Calculated properties

Mo3Si (Pm-3n, no. 223), one C atom captured by the Mo monovacancy, C next to 1 Si and 5 Mo by r²SCAN → shortest C-Si distance 2.01 Å, shortest C-Mo distance 2.20 Å, distance of C from the nearest ideal Mo site (a vacated one) 0.99 Å
monoclinic HfO2, F_i-Nb_Hf associate, charge -2, spin 1, about C1 symmetry by r2SCAN on HSE06 geometries → net spin on all the F atoms 0.01 electrons, net spin on all the Hf atoms 0.14 electrons, net spin on all the Nb atoms 1.43 electrons, net spin on all the O atoms 0.43 electrons
Ge(100)-(2×1), with one H on each dimer atom, Hf atom (bonded to 4 Cl and H) of intact adsorbed HfCl4, coverage 0.78 per nm² by r2SCAN on r2SCAN+rVV10 geometries (remark: less sure, as electrons probably drifted into a level that the hole pulls down) → Bader charge of Hf (with the core hole, counting its charge) 2.27 e, adsorbate's gain of Bader electrons with the core hole (which overstates the charge transfer) 0.26
amorphous InGaZnO_x (In/Ga/Zn molar ratio 3/2/1), In atom (neighbours O at 2.07, 2.08, 2.15 and 2.26 Å; nearest metal Ga at 2.93 Å; 2.93 Å from the defect) at an O vacancy holding one H (charge 0; as H on metal; the missing O was bonded to 4 In; nearest metals In at 2.1 Å, In at 2.1 Å, In at 2.1 Å, In at 2.6 Å and In at 2.9 Å) by HSE06 on r2SCAN geometries (remark: a learned potential made the glass; it may ionize in a larger cell; this form is never the stable one in HSE06) → net s spin on the atom (in its PAW sphere) 0.072 electrons, net p spin on the atom (in its PAW sphere) 0.070 electrons, net d spin on the atom (in its PAW sphere) 0.014 electrons
c-Si, In_Si-Al_Si associate, net spin 0 μB at charge 0 and 1 μB at charge -1 by r²SCAN (remark: such values missed their lab check) → emission width at 0 K (electron capture at charge 0) 0.16 eV, emission width at 0 K (hole capture at charge -1) 0.11 eV
protonolysis reaction Ta(CH3)3Cl2(g) + HI(g) → Ta(CH3)3ClI(g) + HCl(g) by PW6B95-D3(BJ)//ωB97X-D3(BJ) (remark: the same calculation in ωB97M-V missed its lab check on transition metals' reaction enthalpies) → reaction enthalpy at 298 K 21.5 kJ/mol
elementary step Ta(NH2)Br5* → Ta(HBr)(NH)Br4* on the N termination of ε-TaN(10-11) by optB88-vdW//rev-vdW-DF2 (remark: the same calculation in rev-vdW-DF2 missed its lab check; only an estimate, as no saddle converged; the top lies below the separated reactants or products) → activation barrier from the adsorbed reactant 0.82 eV
Tb-doped polar orthorhombic Hf0.5Zr0.5O2 (Pca2₁) with Tb on 6.25% of cation sites and charge-compensating vacancies on 1.56% of O sites, stress-free, one quasi-random Hf15Zr15Tb2O63 cell, lowest unconstrained path found for polarization reversal in 32 formula units by r2SCAN+rVV10 (remark: 4f levels left out) → volume per cation site (at the transition state) 33.89 Å³, calculated band gap (at the transition state) 4.17 eV
reaction PtO(Cp)* → PtO* + (Cp)* on Pt(111) by RPBE//rev-vdW-DF2 (remark: an adsorbate's ring lies on the surface, and has nearly left its metal) → activation barrier from the adsorbed reactant 0.71 eV
Cu (Fm-3m), cleavage through a sheet of Mn on Cu sites in the (111) plane, 18.09 Mn per nm² or 1 per primitive cell of the plane, neutral cell, cut between atomic planes 2.06 Å apart by r2SCAN+rVV10 on r2SCAN geometries (remark: not checked against measurements) → relaxed work of separation (both faces together) 3.99 J/m²
a-Al2O3-coated a-InGaZn4O7, Zn atom (bonded to 3 O at 1.95 to 2.15 Å and 1 C at 2.13 Å; bonded to the added C; 2.0 Å into the amorphous InGaZn4O7 from the interface) at C on O's site with added H (charge 0; spin moment 1 μB; 1.4 Å into the amorphous InGaZn4O7 from the interface) in a stack by r2SCAN ΔSCF on HSE06 geometries (remark: atoms' shifts narrowly missed their lab check; one small model of the interface; the mean of any spin-split line; includes a wider rearrangement of the stack; atoms move off their sites) → core-level Zn 2p binding-energy shift (relative to the same atom without the defect) 0.14 eV
amorphous In-Ga-Zn oxide (In:Ga:Zn = 2:1:2), O atom (neighbours Zn at 1.93 Å (which has 4 O), In at 2.09 Å (5 O), In at 2.09 Å (5 O), In at 2.41 Å (6 O)), defect-free, quenched sample 2, 1 eV broadening, energy scale calibrated to ZnO's measured peak by r2SCAN with half a core hole (remark: not checked against measurements; a learned potential made the glass) → peak cross-section of the O K-edge absorption (1st of 4 peaks) 0.74 Mb, peak cross-section of the O K-edge absorption (2nd of 4 peaks) 0.81 Mb, peak cross-section of the O K-edge absorption (3rd of 4 peaks) 0.98 Mb, peak cross-section of the O K-edge absorption (4th of 4 peaks) 0.55 Mb
TiN (Fm-3m, no. 225), ordered alloy formed by replacing 1 out of every 8 Ti atoms with Fe, neutral Ti7FeN8 cell of symmetry Fm-3m, in tension along [100], other stresses relaxed by r²SCAN → transverse strain (perpendicular to the load and to [010], at 1% tensile strain) -0.2 %, transverse strain (perpendicular to the load and to [010], at 2.5% tensile strain) -0.5 %, transverse strain (perpendicular to the load and to [010], at 5% tensile strain) -0.9 %, transverse strain (perpendicular to the load and to [010], at 7.5% tensile strain) -1.3 %, transverse strain (perpendicular to the load and to [010], at 10% tensile strain) -1.6 %, transverse strain (perpendicular to the load and to [010], at 12.5% tensile strain) -1.9 %
additional C atom in a-TaC, in one cell, at the highest saddle of the easiest endless path, with nearby atoms C 1.46, Ta 2.01, Ta 2.04, Ta 2.11 Å away by r²SCAN (remark: a learned potential made the glass) → Bader charge of C -1.02 e, rough partial volume of C 8.4 Å³, largest displacement of a host atom (one of C) 0.37 Å
reaction Ni(tmeda)Cl2* + SiH3* → Ni(tmeda)Cl* + SiH3Cl* on Ni/Si-terminated NiSi(010) (axes b < a < c), tmeda: tetramethylethylenediamine by harmonic transition-state theory on optB88-vdW//rev-vdW-DF2 (remark: the same calculation in rev-vdW-DF2 missed its lab check on barriers; a pose with a barely broken bond is lower; the path may rise further; only an estimate, as no saddle converged) → log10 of the forward rate constant in s⁻¹ (200 °C, per site at unit coverages) 9.0, log10 of the forward rate constant in s⁻¹ (300 °C, per site at unit coverages) 9.6, log10 of the forward rate constant in s⁻¹ (400 °C, per site at unit coverages) 10.0
gaseous SbO2Br, name: bromodioxoantimony by binary-encounter-Bethe (BEB) theory on G0W0 levels//ωB97X-D3(BJ) (remark: not checked against measurements) → electron-impact ionization rate coefficient (Maxwellian electrons, kT = 2 eV) 1.8e-16 m³/s, electron-impact ionization rate coefficient (Maxwellian electrons, kT = 3 eV) 1.8e-15 m³/s, electron-impact ionization rate coefficient (Maxwellian electrons, kT = 5 eV) 1.3e-14 m³/s, electron-impact ionization rate coefficient (Maxwellian electrons, kT = 10 eV) 7.3e-14 m³/s
amorphous Al2O3 with 7.2 F per nm², As atom (bonded to 3 H, and to Al of the surface) of intact adsorbed AsH3, coverage 0.90 per nm² by PBEsol ΔSCF on r2SCAN+rVV10 geometries (remark: its lab check passed, but had no case like this; one small patch, and a learned potential made the glass; the surface is metastable, as it has a lower form; its calibration, in a metal, may not carry over) → core-level As 3d5/2 binding energy (from the vacuum level of the adsorbate-free surface, calibrated to one measured line) 49.97 eV
F/NH-terminated a-Si3N4 (4.3 F/nm², 4.3 NH/nm²), etch step (*N)SiF3 + ClF3(g) → *N(ClF2) + SiF4(g) (ClF3 breaking the last Si-N back bond; once the site has reacted with 2 HF), at the Si that starts bonded to F at 1.57, F at 1.58, F at 1.58 and N at 1.67 Å, whose 1.67 Å bond breaks, 1.16 nm² cell by r2SCAN+rVV10 (remark: its edge-sharing tetrahedra may be unusually reactive; one patch of a glass that a learned potential made; one site of one small amorphous model; the surface is metastable, as it has a lower form) → highest occupied level of the slab (after the step, with any gaseous product gone, relative to vacuum) -6.42 eV, lowest unoccupied level of the slab (after the step, with any gaseous product gone, relative to vacuum) -3.73 eV, change in the cell's outward dipole (after the step, with any gaseous product gone, from the surface before the step) -0.13 e Å
step SiH4* → SiH3* + H* on hfac-precovered Rh(111) (1.3 hfac/nm²), 1.57 nm² cell, hfac: hexafluoroacetylacetonate by harmonic transition-state theory on optB88-vdW//rev-vdW-DF2 (remark: the same calculation in rev-vdW-DF2 missed its lab check on clean surfaces' barriers; an adsorbed state may be short-lived; only a state on top of the layer, and a chemisorbed one may have been missed; it may split as it lands; no saddle, as the path falls straight to the products; further bonds break past the saddle) → log10 of the forward rate constant in s⁻¹ (200 °C) 12.7, log10 of the forward rate constant in s⁻¹ (300 °C) 12.7, log10 of the forward rate constant in s⁻¹ (400 °C) 12.7
monoclinic Ga2O3, Be_Ga, tetrahedral Ga site, charge +1, no free-carrier scattering, 1e20 defects/cm³ by PBEsol (partly with r2SCAN force constants) + T-matrix and Boltzmann transport (remark: the same calculation in r2SCAN missed its lab check on dopants that give free carriers; the defect's scattering is probably a little low) → mean phonon-defect scattering rate from the force-constant change alone (1.5 THz) 9.5 ns⁻¹, mean phonon-defect scattering rate from the force-constant change alone (2 THz) 55 ns⁻¹, mean phonon-defect scattering rate from the force-constant change alone (3 THz) 69 ns⁻¹, mean phonon-defect scattering rate from the force-constant change alone (4 THz) 79 ns⁻¹, mean phonon-defect scattering rate from the force-constant change alone (6 THz) 120 ns⁻¹
zinc-blende AlAs (F-43m, no. 216), P_i, charge -1, no free-carrier scattering, 1e20 defects/cm³ by HSE06 (partly with r2SCAN force constants) + T-matrix and Boltzmann transport (remark: the same calculation in r2SCAN missed its lab check on dopants that give free carriers; the defect's scattering is probably a little low; from a small supercell, whose images affect the defect strongly) → mean phonon-defect scattering rate from the force-constant change alone (0.5 THz) 0.075 ns⁻¹, mean phonon-defect scattering rate from the force-constant change alone (1 THz) 1.6 ns⁻¹, mean phonon-defect scattering rate from the force-constant change alone (1.5 THz) 14 ns⁻¹, mean phonon-defect scattering rate from the force-constant change alone (2 THz) 91 ns⁻¹, mean phonon-defect scattering rate from the force-constant change alone (3 THz) 88 ns⁻¹, mean phonon-defect scattering rate from the force-constant change alone (4 THz) 76 ns⁻¹
Al2SiO5 on (0001) GaN, N atom (bonded to 3 Ga at 1.90 to 1.92 Å and 1 Al at 2.06 Å; 3.3 Å from the defect's centre; 1.0 Å into the GaN from the interface at the N face (000-1) of GaN) at an N dangling bond (backed by three Ga) with S in place of the N (charge 0; 0.6 Å into the GaN from the interface at the N face (000-1) of GaN) in a stack by HSE06 (remark: one small model of the interface) → intrinsic-atomic-orbital (IAO) charge of N (ground state) -0.89 e
zincite (ZnO), V_O-Mg_Zn associate, net spin 1 μB at charge +1 and 0 μB at charge 0 by r²SCAN (remark: one charge is never the lowest (negative U); the pair isn't bound at some charges; such barriers missed their lab check, and real ones can be far lower) → classical capture barrier from the configuration-coordinate curves (electron capture at charge +1) 0.02 eV
scission of SiH3N(CH3)2* into N(CH3)2* and SiH3* on Si-terminated MoSi2 (112) in its tetragonal form, precovered with 1.8 C6H6 per nm², 1.65 nm² cell by harmonic transition-state theory on rev-vdW-DF2 (remark: this method missed its lab check on clean surfaces' barriers; the barrier may be too high, as the path starts above the reactants' lowest state; the surface itself rearranges; any barrier to entering the layer is left out; may be too fast, as any rise to the separated fragments isn't counted) → log10 of the reaction probability per collision from the gas (300 °C, if the layer doesn't block it) -8.0
conversion of adsorbed CH3CH(CH3)OH to adsorbed CH3CH(CH2)OH plus adsorbed hydrogen on Ru(0001) covered beforehand by 2.9 TMM per nm², 1.02 nm² cell, tmm: trimethylenemethane by harmonic transition-state theory on RPBE//rev-vdW-DF2 (remark: may be too fast, as any rise to the separated fragments isn't counted; the reactant is unbound in this method, so this means little) → log10 of the forward rate constant in s⁻¹ (200 °C) -17.4, log10 of the forward rate constant in s⁻¹ (300 °C) -12.6, log10 of the forward rate constant in s⁻¹ (400 °C) -9.1
α-cristobalite SiO2(101) with 4.9 single Si-OH groups per nm², reaction O-SbCl2* + H2O → O-SbCl(OH)* + HCl (co-reactant's ligand exchange; following O-H* + SbCl3 → O-SbCl2* + HCl; the grafted Sb is bonded to one O of the surface), 1.63 nm² cell by r2SCAN+rVV10 → length of the new Sb-O bond in the product 2.00 Å
gaseous Pd(CO)4, name: tetracarbonylpalladium by G0W0@ωB97X-D3(BJ)//ωB97X-D3(BJ) (remark: not checked against measurements) → binding energy of occupied level 7 (counted from the highest, with levels of like energy grouped) 35.4 eV
WS2, recoiling S atom, 2H polytype, bonded to 3 W, 150-atom cell at 0 K, at r2SCAN+rVV10's lattice, kicked about 3° off [000-1], 128° from pointing at a bonded neighbour, on a line that passes 0.2 Å from the W atom 4.7 Å ahead by r2SCAN molecular dynamics (remark: not checked against measurements) → energy stored in the relaxed damage (after a recoil of 9.09 eV) 6.51 eV, energy stored in the relaxed damage (after a recoil of 9.95 eV) 6.50 eV
hexagonal BN, V_B-C_B associate, at the measured lattice, charge -1, spin 1/2, about Cs symmetry, nucleus: N with 2 B at 1.39 Å, with the most spin by HSE06 → principal ¹⁴N hyperfine value (smallest in size) 81.5 MHz, principal ¹⁴N hyperfine value (middle in size) 84.8 MHz, principal ¹⁴N hyperfine value (largest in size) 151 MHz, core-polarization part of the isotropic ¹⁴N hyperfine coupling -22.2 MHz
amorphous In-Ga-Zn oxide (In:Ga:Zn = 1:3:2), Ga atom (bonded to 4 O; to 5 O without the defect; 2.34 Å from the defect) at an O vacancy (charge +2; the missing O was bonded to 3 Ga and 1 Zn; nearest metals Ga at 2.1 Å, Ga at 2.3 Å, Ga at 2.3 Å, Zn at 2.4 Å and Ga at 3.0 Å) by r²SCAN (remark: not checked against measurements; a learned potential made the glass; without the cell's charged background, about 0.2 eV higher per unit of positive charge; with the core hole its sign may differ) → initial-state Ga 1s binding-energy shift (relative to its element's mean in the defect-free film) 0.46 eV, initial-state Ga 1s binding-energy shift (relative to the same atom without the defect) 0.45 eV
reaction Al(C2H5)2(EtCp)* → Al(C2H5)2* + (EtCp)* on Al-terminated Ni2Al3(10-11) by rev-vdW-DF2 (remark: this method missed its lab check) → energy of the transition state relative to the gas-phase reactant -2.12 eV
gas-phase dissociation Si(SiMe3)Cl3 → SiCl3 + SiMe3 by CCSD(T)//ωB97X-D3(BJ) (remark: not checked against measurements) → bond dissociation energy at 0 K 3.62 eV